1. the reaction N2H4* → 2 NH2* on Ru(10-15) precovered with 0.6 cymene per nm², 1.69 nm² cell, cymene: p-cymene: rev-vdW-DF2 (remark: this method missed its lab check on clean surfaces' barriers; the search may have missed a lower arrangement of the layer; any barrier to entering the layer is left out) transition-state energy referenced to the vapour-phase reactant -1.42 eV
2. reaction Rh(MeCp)(chd)* → Rh(cyclo[C(CH2)CHCHCHCH])(chd)* + H* on Rh(211) precovered with 1.7 (MeCp) per nm², 1.78 nm² cell, chd: 1,3-cyclohexadiene: r²SCAN+rVV10//rev-vdW-DF2 (remark: the same calculation in rev-vdW-DF2 missed its lab check on clean surfaces' barriers; the layer has a lower arrangement that the search missed; the slab's lower magnetic state isn't used) transition-state energy referenced to the vapour-phase reactant -2.40 eV, TS energy shift, covered minus clean surface, gas-referenced 0.87 eV